Ba2WO5 (Pnma), substitutional Se impurity at the O site (SeO) (site 3 of 4), 1 out of 20 | DFT-PBEsol | substitution energy 3.91 eV
Hf2Sn (I4/mmm), (001) face, film thickness 4.8 Å | vdW-DF-C09 | D(E) averaged from about 0.2 eV below to about 0.2 eV above E_F 1.423 states/eV per atom
K2MoO3S (C2/m) | DFT-r2SCAN | calculated largest E_g near the Fermi energy 3.249 eV | calculated electronic gap between occupied and empty levels 3.249 eV
BaMn3As3 (P6_3/m), (10-10) face, film thickness 15.0 Å | DFT-PBEsol (remark: doubtful: the cells may be in different spin or electronic states, so their differences needn't come from the stated change) | D(E) averaged from about 0.2 eV below to about 0.2 eV above E_F 0.577 states/eV per atom | DOS spin polarization near E_F -7.52 % | largest local spin magnetic moment μ_spin 1.899 μB